DFT results

formula & space group & system & theory & BEEF-vdW sulfur adsorption energy E_ads [eV] \\
\hline
Ti4VSi3 & P-31m & (11-22) surface, slab: large & BEEF-vdW, on RPBE's structures & -3.97 \\